Relaxed structures from a DFT study of atomic N adsorbed on bare amorphous HfO2

They can include metastable forms and reference structures, such as a clean host or a free molecule. Learned potentials proposed many of the starting structures, and made any amorphous part.

A slab (H6Hf28NO59, net moment 1 μB), relaxed in r2SCAN+rVV10 with the first 49 atoms held:
94
Lattice="11.0452 0 0 -0.3012 10.8186 0 0 0 28" pbc="T T F"
H 3.936 6.808 5
O 4.146 7.473 5.655
H 0.503 1.544 6.021
H 2.618 3.776 6.006
O 1.034 0.885 6.479
O 1.971 3.436 6.627
H 6.892 8.544 6.691
O 1.544 9.102 6.869
O 9.528 8.735 7.066
Hf 3.057 7.979 7.209
H 4.377 10.627 7.22
O 2.018 6.307 7.3
O 4.565 9.685 7.311
O 6.901 8.257 7.61
Hf -0.088 9.996 7.559
O 10.165 4.413 7.75
Hf 2.333 1.742 7.914
O 4.261 1.958 7.916
Hf 1.026 4.792 7.981
H 6.879 6.044 7.958
O 9.872 0.572 8.287
O 6.962 5.309 8.578
O 7.571 2.533 8.751
Hf 8.725 8.243 8.782
O 1.72 0.124 8.932
Hf 5.617 9.168 9.042
O 1.548 3.061 9.13
Hf 8.717 4.309 9.109
O 3.958 7.954 9.117
Hf 5.618 2.347 9.356
O 9.403 6.454 9.389
O 10.53 9.066 9.431
O 5.564 0.263 9.567
Hf 8.797 1.012 9.78
O 7.66 9.826 9.836
O 0.983 5.385 9.872
O 5.046 4.194 9.951
O 6.887 7.56 9.973
O 9.74 2.813 10.215
Hf 6.206 5.764 10.69
O 1.466 8.172 10.661
Hf 0.733 10.249 10.7
Hf -0.152 6.857 10.828
Hf 0.517 3.438 10.92
O 7.726 4.499 10.956
O 4.279 2.079 11.061
O 6.846 1.814 11.203
Hf 3.387 7.977 11.179
O 5.192 9.052 11.168
O 9.924 0.167 11.298
O 4.132 6.126 11.335
O 0.969 1.486 11.373
O 2.828 10.204 11.498
Hf 5.112 0.28 11.618
O 10.305 5.04 11.597
Hf 3.935 3.963 11.715
Hf 7.384 8.721 11.744
O 9.417 8.069 11.85
O 1.982 4.136 12.199
O 6.76 6.901 12.418
O 5.722 4.461 12.63
O 6.646 10.42 12.607
Hf 7.387 3.095 12.685
O 0.472 9.882 12.749
O 0.508 6.82 12.88
Hf 10.726 1.023 13.02
O 3.048 8.178 13.232
O 10.942 3.089 13.254
O 8.705 1.635 13.418
O 4.419 0.397 13.485
O 3.781 3.072 13.579
Hf 10.384 5.086 13.573
O 8.389 4.685 13.671
Hf 10.26 8.563 13.798
O 7.959 8.654 13.945
Hf 2.332 10.159 13.864
O 1.528 1.18 14.072
Hf 1.909 3.198 14.174
Hf 7.62 6.529 14.183
O 6.264 2.576 14.32
Hf 1.985 6.826 14.295
Hf 7.656 10.744 14.282
O 9.689 10.438 14.451
O 3.559 5.62 14.57
O 9.609 6.751 14.619
Hf 5.082 4.372 14.719
O 0.963 4.991 14.784
O 1.017 8.491 14.914
Hf 4.918 1.016 15.31
O 6.363 5.746 15.393
O 3.162 10.549 15.638
O 6.624 0.113 15.684
O 2.865 2.959 16.031
N 4.207 2.924 16.138

A slab (H6Hf28NO59, net moment 1 μB), relaxed in r2SCAN+rVV10 with the first 49 atoms held:
94
Lattice="11.0452 0 0 -0.3012 10.8186 0 0 0 28" pbc="T T F"
H 3.936 6.808 5
O 4.146 7.473 5.655
H 0.503 1.544 6.021
H 2.618 3.776 6.006
O 1.034 0.885 6.479
O 1.971 3.436 6.627
H 6.892 8.544 6.691
O 1.544 9.102 6.869
O 9.528 8.735 7.066
Hf 3.057 7.979 7.209
H 4.377 10.627 7.22
O 2.018 6.307 7.3
O 4.565 9.685 7.311
O 6.901 8.257 7.61
Hf -0.088 9.996 7.559
O 10.165 4.413 7.75
Hf 2.333 1.742 7.914
O 4.261 1.958 7.916
Hf 1.026 4.792 7.981
H 6.879 6.044 7.958
O 9.872 0.572 8.287
O 6.962 5.309 8.578
O 7.571 2.533 8.751
Hf 8.725 8.243 8.782
O 1.72 0.124 8.932
Hf 5.617 9.168 9.042
O 1.548 3.061 9.13
Hf 8.717 4.309 9.109
O 3.958 7.954 9.117
Hf 5.618 2.347 9.356
O 9.403 6.454 9.389
O 10.53 9.066 9.431
O 5.564 0.263 9.567
Hf 8.797 1.012 9.78
O 7.66 9.826 9.836
O 0.983 5.385 9.872
O 5.046 4.194 9.951
O 6.887 7.56 9.973
O 9.74 2.813 10.215
Hf 6.206 5.764 10.69
O 1.466 8.172 10.661
Hf 0.733 10.249 10.7
Hf -0.152 6.857 10.828
Hf 0.517 3.438 10.92
O 7.726 4.499 10.956
O 4.279 2.079 11.061
O 6.846 1.814 11.203
Hf 3.387 7.977 11.179
O 5.192 9.052 11.168
O 9.943 0.162 11.277
O 4.142 6.124 11.328
O 0.994 1.488 11.4
O 2.836 10.202 11.474
Hf 5.102 0.279 11.635
O 10.313 5.054 11.603
Hf 4.004 3.972 11.749
O 9.418 8.066 11.849
Hf 7.369 8.709 11.757
O 2.013 4.104 12.162
O 6.745 6.885 12.421
O 5.76 4.402 12.639
O 6.635 10.412 12.61
Hf 7.419 3.087 12.656
O 0.469 9.893 12.758
O 0.51 6.823 12.921
Hf 10.694 0.99 13.01
O 10.917 3.092 13.149
O 3.034 8.232 13.258
O 8.729 1.611 13.408
O 4.394 0.439 13.497
Hf 10.392 5.121 13.576
O 3.727 3.13 13.689
O 8.421 4.674 13.662
Hf 10.244 8.554 13.798
O 7.946 8.635 13.941
Hf 2.342 10.189 13.893
Hf 1.81 3.171 13.995
O 3.814 5.771 14.098
O 1.468 1.199 14.15
O 6.297 2.48 14.233
Hf 7.594 6.481 14.192
Hf 7.639 10.734 14.292
Hf 2.011 6.895 14.37
O 9.675 10.42 14.451
O 9.598 6.742 14.634
O 1.029 4.906 14.74
Hf 5.124 4.161 14.894
O 0.997 8.514 14.934
Hf 4.953 1.034 15.371
O 6.407 5.631 15.41
N 3.476 5.652 15.452
O 6.654 0.079 15.719
O 3.134 10.577 15.654
O 4.592 2.786 16.216

A slab (H6Hf28NO59, net moment 1 μB), relaxed in r2SCAN+rVV10 with the first 49 atoms held:
94
Lattice="11.0452 0 0 -0.3012 10.8186 0 0 0 28" pbc="T T F"
H 3.936 6.808 5
O 4.146 7.473 5.655
H 0.503 1.544 6.021
H 2.618 3.776 6.006
O 1.034 0.885 6.479
O 1.971 3.436 6.627
H 6.892 8.544 6.691
O 1.544 9.102 6.869
O 9.528 8.735 7.066
Hf 3.057 7.979 7.209
H 4.377 10.627 7.22
O 2.018 6.307 7.3
O 4.565 9.685 7.311
O 6.901 8.257 7.61
Hf -0.088 9.996 7.559
O 10.165 4.413 7.75
Hf 2.333 1.742 7.914
O 4.261 1.958 7.916
Hf 1.026 4.792 7.981
H 6.879 6.044 7.958
O 9.872 0.572 8.287
O 6.962 5.309 8.578
O 7.571 2.533 8.751
Hf 8.725 8.243 8.782
O 1.72 0.124 8.932
Hf 5.617 9.168 9.042
O 1.548 3.061 9.13
Hf 8.717 4.309 9.109
O 3.958 7.954 9.117
Hf 5.618 2.347 9.356
O 9.403 6.454 9.389
O 10.53 9.066 9.431
O 5.564 0.263 9.567
Hf 8.797 1.012 9.78
O 7.66 9.826 9.836
O 0.983 5.385 9.872
O 5.046 4.194 9.951
O 6.887 7.56 9.973
O 9.74 2.813 10.215
Hf 6.206 5.764 10.69
O 1.466 8.172 10.661
Hf 0.733 10.249 10.7
Hf -0.152 6.857 10.828
Hf 0.517 3.438 10.92
O 7.726 4.499 10.956
O 4.279 2.079 11.061
O 6.846 1.814 11.203
Hf 3.387 7.977 11.179
O 5.192 9.052 11.168
O 9.975 0.175 11.278
O 4.143 6.136 11.343
O 1.009 1.49 11.375
O 2.842 10.206 11.515
Hf 5.149 0.294 11.619
O 10.29 5.046 11.585
Hf 3.987 3.955 11.732
Hf 7.374 8.716 11.748
O 9.397 8.088 11.821
O 2.012 4.172 12.169
O 6.742 6.893 12.417
Hf 7.418 3.102 12.648
O 5.734 4.433 12.634
O 6.675 10.442 12.57
O 0.5 9.883 12.799
O 0.445 6.831 12.909
Hf 10.752 1.034 13.025
O -0.074 3.125 13.158
O 2.998 8.169 13.289
O 8.756 1.67 13.387
O 4.488 0.379 13.491
O 3.778 2.948 13.548
Hf 10.322 5.124 13.571
O 8.347 4.698 13.694
Hf 10.195 8.549 13.782
Hf 2.397 10.256 13.811
O 7.926 8.663 13.93
Hf 1.905 3.318 14.031
O 1.548 1.285 14.097
O 6.296 2.475 14.207
Hf 7.526 6.516 14.21
Hf 2.003 6.743 14.342
Hf 7.645 10.793 14.264
O 9.658 10.456 14.409
O 3.369 5.256 14.503
O 9.532 6.764 14.629
Hf 5.067 4.147 14.796
O 0.857 4.944 14.812
N 0.856 8.492 15.14
Hf 4.945 1.056 15.352
O 6.229 5.705 15.356
O 3.129 10.604 15.608
O 6.658 0.124 15.703
O 1.581 7.816 16.036
O 4.5 2.837 16.149
